At the HSE06 on r2SCAN geometries level, an H atom (of a hydroxyl; nearest O at 0.986 and 1.67 Å; its O has In at 2.23 Å (which has 6 O), In at 2.25 Å (6 O)) at interstitial H (charge -1; as a hydroxyl; nearest metals Ga at 2.3 Å, In at 2.6 Å, In at 2.7 Å, Ga at 2.7 Å and In at 2.9 Å) in amorphous phase of In-Ga-Zn-O with 2:2:1 cation stoichiometry (remark: such values missed their lab check, which had only other elements; a learned potential made the glass; the structure isn't a minimum in HSE06; metals trap two of the electrons, and in HSE06 such forms are almost never as stable as charge +1) shows a NQCC C_Q for ²H of 0.221 MHz and a ηQ of 0.05.
According to LAK on r2SCAN geometries, an H atom (of a hydroxyl; nearest O at 0.992 and 1.68 Å; its O has Zn at 2.04 Å (which has 4 O), In at 2.10 Å (4 O)) at interstitial H (charge -1; as a hydroxyl; nearest metals Zn at 2.6 Å, Ga at 2.7 Å, In at 2.7 Å, Zn at 2.8 Å and Ga at 2.8 Å) in InGaZnO₄ in the amorphous phase (remark: such values missed their lab check, which had only other elements; a learned potential made the glass; metals trap two of the electrons, and in HSE06 such forms are almost never as stable as charge +1) has a NQCC C_Q for ²H of 0.207 MHz and a ηQ of 0.05.
At the DFT-r2SCAN level, an H atom (neighbours Ga at 1.70 Å (which has 3 O), In at 2.39 Å (5 O); nearest O at 2.66 and 2.84 Å) at an O vacancy holding one H (charge +1; as H on metal; the missing O was bonded to 2 In, 1 Ga and 1 Zn; nearest metals Ga at 2.0 Å, In at 2.3 Å, In at 2.5 Å, Zn at 2.5 Å and In at 3.4 Å) in amorphous phase of In-Ga-Zn-O with 5:1:3 cation stoichiometry (remark: such values missed their lab check, which had only other elements; a learned potential made the glass) shows a NQCC C_Q for ²H of 0.044 MHz and a ηQ of 0.22.
According to HSE06 on r2SCAN geometries, an H atom (of a hydroxyl; nearest O at 0.978 and 2.04 Å; its O has In at 2.17 Å (which has 5 O), In at 2.32 Å (6 O), In at 2.37 Å (6 O)) at interstitial H (charge -1; as a hydroxyl; nearest metals In at 2.6 Å, In at 2.7 Å, In at 2.8 Å, In at 2.9 Å and In at 3.1 Å) in amorphous ternary oxide containing indium and gallium in a mole ratio of 3 to 1 (remark: such values missed their lab check, which had only other elements; a learned potential made the glass; it may ionize in a larger cell; metals trap two of the electrons, and in HSE06 such forms are almost never as stable as charge +1) has a NQCC C_Q for ²H of 0.262 MHz and a ηQ of 0.06.
According to DFT-r2SCAN, an H atom (of a hydroxyl; nearest O at 0.971 and 2.35 Å; its O has In at 2.30 Å (which has 6 O), In at 2.33 Å (5 O), In at 2.33 Å (5 O)) at interstitial H (charge -1; as a hydroxyl; nearest metals Zn at 2.5 Å, In at 2.7 Å, In at 2.7 Å, In at 2.9 Å and Ga at 3.1 Å) in amorphous phase of In-Ga-Zn-O with 4:2:3 cation stoichiometry (remark: such values missed their lab check, which had only other elements; a learned potential made the glass; it may ionize in a larger cell; metals trap two of the electrons, and in HSE06 such forms are almost never as stable as charge +1) has a NQCC C_Q for ²H of 0.285 MHz and a ηQ of 0.01.
According to HSE06 on r2SCAN geometries, an H atom (neighbours Ga at 1.62 Å (which has 4 O), Ga at 1.96 Å (4 O); nearest O at 2.41 and 2.41 Å) at interstitial H (charge -1; as H on metal; nearest metals Ga at 1.6 Å, Ga at 2.0 Å, Ga at 2.7 Å, Ga at 2.8 Å and Ga at 3.2 Å) in Ga₂O₃ in the amorphous phase (remark: such values missed their lab check, which had only other elements; a learned potential made the glass; usually not the lowest form at this charge) has a NQCC C_Q for ²H of 0.052 MHz and a ηQ of 0.60.
At the LAK on r2SCAN geometries level, an H atom (of a hydroxyl; nearest O at 0.972 and 2.93 Å; its O has In at 2.27 Å (which has 6 O), In at 2.28 Å (6 O), In at 2.62 Å (6 O)) at interstitial H (charge +1; as a hydroxyl; nearest metals In at 2.6 Å, In at 2.6 Å, In at 3.0 Å, Ga at 3.2 Å and In at 3.8 Å) in amorphous phase of In-Ga-Zn-O with 3:1:1 cation stoichiometry (remark: such values missed their lab check, which had only other elements; a learned potential made the glass) shows a NQCC C_Q for ²H of 0.291 MHz and a ηQ of 0.05.
At the HSE06 on r2SCAN geometries level, an H atom (of a hydroxyl; nearest O at 0.968 and 2.65 Å; its O has Zn at 1.99 Å (which has 4 O), Zn at 2.09 Å (4 O), Zn at 2.10 Å (4 O)) at interstitial H (charge +1; as a hydroxyl; nearest metals Zn at 2.4 Å, Zn at 2.6 Å, Zn at 2.6 Å, Zn at 3.0 Å and Ga at 3.0 Å) in amorphous Ga-Zn oxide (Ga:Zn = 1:5) (remark: such values missed their lab check, which had only other elements; a learned potential made the glass) shows a NQCC C_Q for ²H of 0.299 MHz and a ηQ of 0.01.
At the LAK on r2SCAN geometries level, an H atom (neighbours Zn at 1.69 Å (which has 3 O), In at 1.95 Å (4 O); nearest O at 2.52 and 2.68 Å) at an O vacancy holding one H (charge +1; as H on metal; the missing O was bonded to 2 In and 2 Zn; nearest metals Zn at 2.2 Å, In at 2.2 Å, Zn at 2.6 Å, Zn at 2.6 Å and In at 2.7 Å) in amorphous phase of In-Ga-Zn-O with 5:1:6 cation stoichiometry (remark: such values missed their lab check, which had only other elements; a learned potential made the glass) shows a NQCC C_Q for ²H of 0.041 MHz and a ηQ of 0.77.
At the HSE06 on r2SCAN geometries level, an H atom (neighbours Ga at 1.60 Å (which has 3 O), In at 1.92 Å (5 O); nearest O at 2.37 and 2.51 Å) at interstitial H (charge -1; as H on metal; nearest metals Ga at 1.6 Å, In at 1.9 Å, Ga at 2.7 Å, In at 2.9 Å and Ga at 3.0 Å) in amorphous ternary oxide containing indium and gallium in a mole ratio of 1 to 1 (remark: such values missed their lab check, which had only other elements; a learned potential made the glass; usually not the lowest form at this charge) shows a NQCC C_Q for ²H of 0.104 MHz and a ηQ of 0.02.
According to LAK on r2SCAN geometries, an H atom (neighbours Ga at 1.65 Å (which has 3 O), Ga at 1.75 Å (4 O); nearest O at 2.53 and 2.53 Å) at an O vacancy holding one H (charge -1; as H on metal; the missing O was bonded to 1 In and 2 Ga; nearest metals Ga at 1.6 Å, Ga at 2.2 Å, In at 2.5 Å, Ga at 2.7 Å and Ga at 3.5 Å) in amorphous phase of In-Ga-Zn-O with 2:3:1 cation stoichiometry (remark: such values missed their lab check, which had only other elements; a learned potential made the glass; it may ionize in a larger cell; metals trap two of the electrons, and in HSE06 such forms are almost never as stable as charge +1) has a NQCC C_Q for ²H of 0.103 MHz and a ηQ of 0.06.
At the HSE06 on r2SCAN geometries level, an H atom (neighbours Ga at 1.65 Å (which has 3 O), Zn at 1.85 Å (4 O); nearest O at 2.84 and 2.85 Å) at an O vacancy holding one H (charge +1; as H on metal; the missing O was bonded to 2 Ga and 1 Zn; nearest metals Ga at 1.8 Å, Zn at 1.9 Å, Zn at 2.5 Å, Ga at 3.2 Å and Zn at 3.6 Å) in amorphous ternary oxide containing gallium and zinc in a mole ratio of 1 to 2 (remark: such values missed their lab check, which had only other elements; a learned potential made the glass; includes a lasting rearrangement of the glass) shows a NQCC C_Q for ²H of 0.058 MHz and a ηQ of 0.40.
According to DFT-r2SCAN, an H atom (neighbours Zn at 1.66 Å (which has 3 O), Zn at 1.74 Å (4 O); nearest O at 2.53 and 2.70 Å) at interstitial H (charge -1; as H on metal; nearest metals Zn at 1.7 Å, Zn at 1.7 Å, Zn at 2.9 Å, In at 2.9 Å and Zn at 3.1 Å) in amorphous ternary oxide containing indium and zinc in a mole ratio of 1 to 3 (remark: such values missed their lab check, which had only other elements; a learned potential made the glass; usually not the lowest form at this charge) has a NQCC C_Q for ²H of -0.040 MHz and a ηQ of 0.86.
According to DFT-r2SCAN, an H atom (of a hydroxyl; nearest O at 0.995 and 1.64 Å; its O has Zn at 2.06 Å (which has 5 O), Zn at 2.12 Å (5 O), In at 2.20 Å (5 O)) at interstitial H (charge -1; as a hydroxyl; nearest metals In at 2.5 Å, In at 2.6 Å, Zn at 2.6 Å, Zn at 2.8 Å and In at 2.9 Å) in amorphous phase of In-Ga-Zn-O with 1:1:2 cation stoichiometry (remark: such values missed their lab check, which had only other elements; a learned potential made the glass; metals trap two of the electrons, and in HSE06 such forms are almost never as stable as charge +1) has a NQCC C_Q for ²H of 0.200 MHz and a ηQ of 0.06.
According to DFT-r2SCAN, an H atom (of a hydroxyl; nearest O at 0.997 and 1.70 Å; its O has Ga at 1.91 Å (which has 4 O), Zn at 2.08 Å (5 O), In at 2.57 Å (6 O)) at interstitial H (charge +1; as a hydroxyl; nearest metals Ga at 2.3 Å, Ga at 2.5 Å, Zn at 2.7 Å, Ga at 3.3 Å and In at 3.3 Å) in amorphous phase of In-Ga-Zn-O with 2:1:2 cation stoichiometry (remark: such values missed their lab check, which had only other elements; a learned potential made the glass; includes a lasting rearrangement of the glass) has a NQCC C_Q for ²H of 0.204 MHz and a ηQ of 0.05.
At the DFT-r2SCAN level, an H atom (of a hydroxyl; nearest O at 0.985 and 1.71 Å; its O has Zn at 1.98 Å (which has 4 O), In at 2.06 Å (5 O)) at interstitial H (charge +1; as a hydroxyl; nearest metals Zn at 2.3 Å, Ga at 2.5 Å, Zn at 2.5 Å, In at 2.6 Å and Zn at 2.9 Å) in amorphous phase of In-Ga-Zn-O with 1:1:4 cation stoichiometry (remark: such values missed their lab check, which had only other elements; a learned potential made the glass; includes a lasting rearrangement of the glass) shows a NQCC C_Q for ²H of 0.225 MHz and a ηQ of 0.07.